Compound & Symmetry & System & Theory & Remark & Bulk modulus [GPa] & measured \\
\hline
wurtzite AlN & P63mc & - & PBE+D3(BJ) & - & 202 & bulk modulus = 210 GPa (wurtzite, derived from measured elastic constants) \\
CdSnF$_{4}$ & R$\bar{3}$m, #166 & - & LDA & - & 103 & - \\
W$_{2}$Co$_{2}$CuAl$_{3}$ & Pmmm, #47 & - & EAM (force field) & doubtful: it relaxed to a cell whose proportions differ from the given one's by over 8% & 144 & - \\
Lu$_{2}$Si$_{2}$O$_{7}$ & Fd$\bar{3}$m, #227 & - & MACE-MPA-0 (machine-learned potential) & - & 224 & - \\
Hf$_{2}$Sn$_{2}$PI & P4mm, #99 & - & PBE & - & 89 & - \\
ordered CuIn$_{0.5}$Al$_{0.5}$O$_{2}$ & P2/m, #10 & - & SevenNet-0+D3(BJ) (machine-learned potential) & - & 148 & - \\
ordered GaP$_{0.5}$As$_{0.5}$ & P3m1, #156 & - & PBEsol & - & 77 & - \\
ZnSiO$_{3}$ & R3c, #161 & - & rigid-ion Morse (force field) & - & 190 & ZnSiO3 (ilmenite): bulk modulus = 216 GPa (K' assumed 4, static compression XRD) \\
ordered Hf$_{0.25}$Zr$_{0.25}$Ti$_{0.5}$N & Cccm, #66 & - & MACE-MPA-0 (machine-learned potential) & - & 256 & - \\
Ti$_{3}$InN$_{4}$ & Pm$\bar{3}$m, #221 & - & PBEsol & - & 259 & - \\
Ta$_{2}$Ir & I4/mcm, #140 & - & PET-OMat-S (machine-learned potential) & - & 234 & - \\
ZrGeO$_{4}$ & P4/nbm, #125 & - & MACE-MPA-0 (machine-learned potential) & - & 219 & ZrGeO4 (I41/a): bulk modulus = 238 GPa \\
pyrite-type TiO2 & Pa-3 & - & rigid-ion Morse (force field) & - & 239 & TiO2 (rutile, P42/mnm): bulk modulus = 209 GPa (from high-pressure experiments) \\
V$_{3}$CrO$_{8}$ & Cmmm, #65 & - & MACE-MPA-0 (machine-learned potential) & - & 201 & - \\
ordered Si$_{0.5}$Ge$_{0.5}$ & Pmma, #51 & - & r²SCAN & - & 85 & - \\
ordered Pd$_{2}$Ge$_{0.25}$Si$_{0.75}$ & Pm, #6 & - & PET-OMat-S (machine-learned potential) & - & 162 & - \\
B2 IrAl & Pm-3m & - & PBEsol & - & 249 & - \\
V$_{2}$W$_{3}$N$_{5}$ & P$\bar{6}$m2, #187 & - & PET-MAD-S 1.6 (machine-learned potential) & - & 329 & - \\
ordered AlSe$_{0.5}$S$_{0.5}$ & Pmn2$_{1}$, #31 & - & SevenNet-0 (machine-learned potential) & - & 18 & - \\
NbMo$_{2}$N$_{3}$ & P$\bar{3}$m1, #164 & - & MACE-MPA-0 (machine-learned potential) & - & 380 & - \\
CdZn3Se4 & P-43m & - & PET-MAD-S 1.6 (machine-learned potential) & - & 57 & - \\
BN & P$\bar{6}$m2, #187 & initial space group P$\bar{6}$m2 & LDA & - & 140 & BN (cubic, F-43m): bulk modulus = 400 GPa \\
cubic CsSnI$_{3}$ & Pm$\bar{3}$m, #221 & - & PBEsol & - & 18 & - \\
NaAlSSe & R3m, #160 & - & LDA & - & 36 & - \\